Crystal; Case; Method; Remark; Result
m-Hf₀.₅Zr₀.₅O₂ (010) slab in vacuum (P21/c, 6 cation layers); Hf and Zr in alternate planes, with 2 × (O added as a peroxide) on each face per 27 Å² cell; HSE06 on r2SCAN+rVV10 geometries; not checked against measurements; "specific surface energy (mean of both faces, relative to the crystal and free O2 at 0 K) 1.63 J m-2; ΔE vs. bulk m-phase (P21/c) and free O₂ at 0 K 451.1 meV per cation; E_ads per O bound as peroxide (vs. bare film + O₂, negative if favorable) 0.230 eV; magnitude of the vacuum-level step across the film 0.02 eV; IP − IP_bare (each from the bulk valence band edge and averaged over both faces) 0.06 eV"
a free-standing (110) film of 8 cation layers cut from monoclinic (P21/c) ZrO2; in-plane lattice relaxed, with areas as cut, bare; r2SCAN on r2SCAN+rVV10 geometries; not checked against measurements; "specific surface energy (mean of both faces) 1.45 J m-2; total energy relative to the bulk m-phase (P21/c) 435.6 meV per cation; magnitude of the vacuum-level step across the film 0.00 eV"
Pca2_1 HfO₂ (111) slab in vacuum (5 cation layers); polar axis c, with 1 × (F⁻ added on the positive face and H⁺ added on the negative face) per 45 Å² cell; PBEsol on r2SCAN+rVV10 geometries; not checked against measurements; "specific surface energy (mean of both faces, relative to the crystal and free HF at 0 K) 0.92 J m-2; ΔE vs. bulk m-phase (P21/c) and free HF at 0 K 317.9 meV per cation; total energy of the corresponding bulk phase relative to the bulk m-phase (P21/c) 60.0 meV per cation; adsorption energy ΔE_ads of HF on the bare slab, normalized per pair of surface charges added (negative if stabilizing) -2.815 eV"